Simulation summary

According to mBJ, Y4SiO8 (C2/m) (at 1.5 GPa) has an effective mass of electrons of 1.50 m0.

At the DD-RSH-CAM level, ordered Sn0.75Ge0.25O2 (C222) shows a calculated minimum direct band gap of 5.006 eV.

At the HSE06 level, Sr4As2ClBr (P-1) (at 3 GPa) shows a calculated electronic band gap of 1.0 eV.

At the r2SCAN level, Ba2MgBi2 (Cmc21) (-2.4% uniaxial strain along [010], other dimensions held) shows a calculated minimum direct band gap of 0.917 eV.

According to r2SCAN, Al2TeO6 (P-31m) has a mean atomic volume of 9 Å³/atom.

According to SCAN+rVV10, Cd3Be3SeTe5 (P3m1) has a mean atomic volume of 27 Å³/atom.

According to r2SCAN+rVV10, In2Ni5 (Cccm) (+1.5% biaxial strain in the (001) plane) has a N(E) within ~0.4 eV of EF of 0.966 states/eV per atom, a strain energy per atom of 4.777 meV/atom and an average in-plane stress (σxx + σyy)/2 (tensile > 0) of 3.870 GPa.

At the PBEsol level, cesium sodium scandium chloride double perovskite (Fm-3m) shows a calculated electronic band gap of 4.0 eV.

According to PBEsol, MnNb2Se4 (C2/m) (spins alternating (110) planes) has a calculated electronic band gap of 0.0 eV.

At the WC level, ZnFe6Si (P-6m2) shows a N(E) within ~0.2 eV of EF of 0.868 states/eV per atom, an electron spin polarization in an energy window around EF of 3.05 % and a largest single-site spin moment (m_max) of 2.141 Bohr magnetons.

At the TM level, Al5NiCoTi4 (Pm) (-3% biaxial strain in the (010) plane) shows a N(E) within ~0.4 eV of EF of 0.583 states/eV per atom.

According to MACE-MPA-0 (machine-learned potential), Pt2PbSi2 (P63/mmc) has a bulk elastic modulus of 106 GPa.

At the HSE06 level, ZnTa3 (Pm-3n) (on the lattice of Ta3Au) shows a calculated electronic band gap of 0.0 eV.

At the r2SCAN+D3(BJ) level, Zr2TiS5Se (Cm) shows an E_form of -1.7 eV atom⁻¹.

According to rev-vdW-DF2, boron phosphide (P6_3/mmc) (+0.75% biaxial strain in the (0001) plane) has a hole effective mass mh* harmonically averaged over directions of 0.343 m0, a strain energy per atom of 2.738 meV/atom and an average in-plane stress (σxx + σyy)/2 (tensile > 0) of 3.423 GPa.

At the r2SCAN level, Cd3SnS3Se (P4/mmm) (on the lattice of Cd3ZnS3Se) shows a N(E) within ~0.2 eV of EF of 0.137 states/eV per atom.

According to HSEsol, a sheet of SnInBiTe4 (+1% uniaxial strain along a shortest lattice vector) (remark: doubtful) has an electron affinity χ of 4.3 eV.

At the HSE06 level, ordered Mg0.2Zn0.8S0.6Se0.4 (R3m) shows a calculated minimum direct band gap of 2.552 eV and a hole effective mass mh* harmonically averaged over directions of 0.429 m0.

At the r2SCAN level, Pb3Pt2 (P-3m1) (on the lattice of Pt2In3) shows a bulk elastic modulus of 199 GPa.

According to PBEsol, Bi2Sc4PSe (P4/mmm) has a C33 of 180.5 GPa, a C44 of 30.06 GPa, a Poisson's ratio (Hill) of 0.260, a longitudinal sound velocity vl (polycrystalline) of 4.600 km s⁻¹, a polycrystalline shear wave velocity of 2.618 km s⁻¹ and a Debye temperature (elastic) of 306.1 K.

At the PBEsol level, Rh3IrCaSr (R3m) (+3% biaxial strain in the (11-20) plane, other dimensions held) shows a N(E) within ~0.2 eV of EF of 1.169 states/eV per atom, a strain energy per atom of 30.01 meV/atom and an average in-plane stress (σxx + σyy)/2 (tensile > 0) of 8.255 GPa.

According to r2SCAN, CuCoRuTi3 (I4/mmm) (I4/mmm order with 100% unlike pairs) has a magnetic moment of 0.1 μ_B/atom.

According to HSE06, PbCd3S3Se (R3m) (at 6 GPa) has a calculated minimum direct band gap of 2.039 eV.

According to PBEsol, Sr4MgSe5 (I4/mmm) (on the lattice of Sr4MgS5) has a calculated minimum direct band gap of 1.565 eV.